Calculated properties

Formula & Symmetry & System & experiment & Functional & Theoretical band gap [eV] \\
\hline
BeCdZnTe$_3$ & P3m1, trigonal & - & - & TASK & 2.49 \\
IrAl$_3$ & P6$_3$/mmc, hexagonal & -4.5% biaxial strain parallel to (0001), zero out-of-plane strain & - & WC & 0.00 \\
β-cristobalite silica & I$\bar{4}$2d, tetragonal & - & SiO2 (amorphous, fused silica): band gap = 8.9 eV & PBE0@PBE & 8.39 \\
Cs$_2$GeH$_6$ & Fm$\bar{3}$m, cubic & - & - & SCAN & 1.90 \\
calcium oxide & - & pressurized to 4 GPa & CaO (Fm-3m) at ambient pressure: band gap = 7.03 eV & GW (G0W0 from PBE) & 5.93 \\
zinc-blende GaAs & F-43m & -1.5% uniaxial strain along [001] & unstrained GaAs (cubic, F-43m): band gap = 1.4 eV (298 K) & GGA-PBEsol & 0.34 \\
yellow thallium iodide & - & - & band gap = 2.79 eV & GGA-PBE & 2.06 \\
NbAlN2 & P3m1 & on the lattice of WAlN2 & - & r²SCAN & 0.00 \\